DFT results

Crystal & Symmetry & Case & Functional & Computed band gap [eV] \\
\hline
Pt5PdGe2Si & Amm2 & (010) surface, 17.1 Å film & HSE06 & 0.00 \\
PdNi₂Al₃ (110) & P4/mmm, tetragonal & 8.2 Å thick film & HISS & 0.00 \\